{"compound": "monoclinic AlAsIn₅P₃Sb₂", "space_group": "Pm", "method": "SG4", "mixing energy relative to In₅AlP₄Sb₂ and In₅AlAs₄Sb₂ in the Pm structure [meV/atom]": -0.670}
{"compound": "monoclinic AlAs₂In₅P₂Sb₂", "space_group": "Pm", "method": "PBEsol", "mixing energy relative to In₅AlP₄Sb₂ and In₅AlAs₄Sb₂ in the Pm structure [meV/atom]": 2.330}